Computed values

| crystal | space group | system | experiment | functional | result |
|---|---|---|---|---|---|
| dolomite-type SrSnB₂O₆ | - | - | - | PET-OMAD, Reuss's bound at 300 K (on a structure that the potential relaxed and DFT didn't) | Reuss bulk modulus at 300 K by a learned potential 101 GPa |
| NbKF₆ | P-31c | compare: structure | - | RPBE | band gap in RPBE 5.49 eV |
| Mo₂Rb₃HBr₈ | Cm | - | - | r2SCAN+U+rVV10 | density 4.19 g/cm³; energy above competing phases 36 meV/atom |
| CrTiF7 | Imma | - | - | r2SCAN+U | formation energy -3.31 eV per atom |
| rhombohedral AlBiO₃ | - | - | density = 8.201 g/cm³ (perovskite, from unit-cell volume) | r2SCAN+U | density 8.47 g/cm³; energy above competing phases 53 meV/atom |
| Hf2Zr | P6/mmm | - | - | r2SCAN | formation energy 0.07 eV per atom |
| TaO2Cl | Cmcm | - | - | HSE06 | theoretical least direct gap 3.60 eV |
| Th₂KSe₆ | Immm | spin polarization neglected | - | r2SCAN | density 6.20 g/cm³; cohesive energy 4.80 eV/atom; states at Fermi level 0.081 per eV per atom |
| SrZr2SnS6 | Pmn21 | start: r²SCAN | - | G0W0 from r2SCAN | least direct gap by G0W0 from r2SCAN 2.01 eV; excess of the least direct gap over the band gap by G0W0 from r2SCAN 0.00 eV |
| SnSrN₂ | I-42d | - | - | r2SCAN | magnetic moment 0.00 μB per atom |
| Zn₄Ni₂Ca₁₃ | Immm | - | - | r2SCAN | density 2.47 g/cm³; energy above competing phases 52 meV/atom; cohesive energy 2.30 eV/atom; states at Fermi level 0.77 per eV per atom |
| OsVSi | Pnma | - | - | r2SCAN | volume 13.9 Å³ per atom |
| NiAgCsF₆ | F222 | - | - | r2SCAN+U | formation energy -1.94 eV per atom |
| LiCo2P | Fm-3m | - | - | PBE | volume 9.7 Å³ per atom |
| Be₁₃Ca | Fm-3c | - | - | r2SCAN+rVV10 | formation energy -0.11 eV per atom |
| HSiBO₃ | R3 | - | - | HSE06 | theoretical band gap 7.89 eV |